First-principles data

Within ωB97M-V/SMD//B3LYP-D4 with no outer waters, [Ru(C$_5$H$_8$NO$_4$)(OH)(H$_2$O)$_3$]⁺(aq) (octahedral, doublet, ligand bound by 1 amine N and 1 carboxyl O, protonated at carboxyl O; ligand, in any protonation state: L-glutamate) is found to have a Wiberg bond order from Ru to the ligand's carboxyl O of 0.48, a Wiberg bond order from Ru to the ligand's amine N of 0.47, a Wiberg bond order from Ru to hydroxide of 0.73, a lowest Wiberg bond order from Ru to water of 0.25 and a highest Wiberg bond order from Ru to water of 0.30.